{"compound": "the fourth transition state in the aqueous oxidation of the Ga-N bond of GaCl2(H2O)-NH2 (a cluster model of GaN) by Br2", "system": "3 further explicit waters, etchant at 1 mol/L, multistep oxidation; at this point: Ga-N breaks", "method": "B3LYP-D4/C-PCM", "remark": "the vibrations don't confirm a saddle", "Ga-N bond distance (bond to the leaving group) [angstrom]": 3.075, "imaginary-mode frequency ν_i (magnitude) [cm-1]": 10}
{"compound": "intermediate (IM) on the aqueous-phase pathway for Ga–N bond breaking by H3PO4 in the GaCl2(H2O)-NHGa(OH)2(H2O) cluster model of GaN", "system": "3 further explicit waters, etchant at 1 mol/L, a path on which the metal first binds the new group; at this point: with the bond whole and a new group other than water on the metal", "method": "B3LYP-D4/C-PCM", "Ga-N bond distance (bond to the leaving group) [angstrom]": 1.953}